Calculated properties

[DFT (PBEsol)] CoIr3Mg4Sn4 (space group I-42m): ΔE_f = -0.3 eV per atom
[r2SCAN meta-GGA] CuBS2 (space group P21): ΔE_f = -0.4 eV per atom
[r2SCAN+rVV10] CoNi3Pt4Se16 (space group P1): ΔE_f = -0.4 eV per atom
[r2SCAN meta-GGA] AuInTe3Zr (space group P2_1/m) (remark: doubtful: it includes the strain energy of another functional's geometry): ΔE_f = -0.6 eV per atom
[r2SCAN meta-GGA] IrY5Zn4 (space group P4/mmm): ΔE_f = -0.5 eV per atom
[DFT-LDA] SrBiO2Br (space group P21/m) (remark: doubtful: it includes the strain energy of another functional's geometry): ΔE_f = -2.2 eV per atom
[DFT-LDA] In2ZnZr3 (space group P4/mmm) (remark: doubtful: it includes the strain energy of another functional's geometry): ΔE_f = -0.4 eV per atom
[PBEsol+D3(BJ)] Al4AsInP4 (space group R3m) (remark: doubtful: it includes the strain energy of another functional's geometry): ΔE_f = -0.4 eV per atom
[MACE-MPA-0 (machine-learned potential)] AsCd2CsKSb (space group P1): ΔE_f = -0.4 eV per atom
[r2SCAN+D3(BJ)] NbO4Rh (space group P2/c): ΔE_f = -2.1 eV per atom
[r2SCAN+D3(BJ)-ATM] Ag3AuS2 (space group Ibam) (remark: doubtful: it relaxed to a cell whose proportions differ from the given one's by over 8%): ΔE_f = -0.2 eV per atom
[PET-OMat-S (machine-learned potential)] MnAuAg (space group I4mm): ΔE_f = 0.0 eV per atom
[r2SCAN meta-GGA] O4PbZr (space group I4_1md): ΔE_f = -2.3 eV per atom
[vdW-DF2] Ac4Cl5Co (space group Immm) (remark: doubtful: it includes the strain energy of another functional's geometry): ΔE_f = -1.9 eV per atom
[DFT-LDA] AgIn2SbTe2 (space group Cmc21) (remark: doubtful: it includes the strain energy of another functional's geometry): ΔE_f = -0.1 eV per atom
[HSE06 hybrid DFT] Ba6FO5 (space group C2/m) (remark: doubtful: it includes the strain energy of another functional's geometry): ΔE_f = -2.6 eV per atom
[r2SCAN meta-GGA] Ge4Hf2Mn3 (space group Fmmm) (remark: doubtful: it includes the strain energy of another functional's geometry): ΔE_f = -0.4 eV per atom
[SevenNet-0 (machine-learned potential)] SbTaTi2 (space group P4/mmm): ΔE_f = -0.3 eV per atom
[r2SCAN+rVV10] LiMgPtSb (space group F-43m) (remark: doubtful: it includes the strain energy of another functional's geometry): ΔE_f = -0.7 eV per atom
[mBEEF] SSeZr (space group Pnma) (remark: doubtful: it includes the strain energy of another functional's geometry): ΔE_f = -1.4 eV per atom
[HSE06 hybrid DFT] CoNiPt2 (space group Pmm2) (remark: doubtful: it includes the strain energy of another functional's geometry): ΔE_f = -0.3 eV per atom
[HSE06 hybrid DFT] Ba2SrCaSe3S (space group P1): ΔE_f = -2.2 eV per atom
[PET-OMat-S+D3(BJ) (machine-learned potential)] BiSbSSe2 (space group Cm): ΔE_f = -0.4 eV per atom
[HSE06 hybrid DFT] Zr3Te (space group P4/mmm) (remark: doubtful: it includes the strain energy of another functional's geometry): ΔE_f = -0.5 eV per atom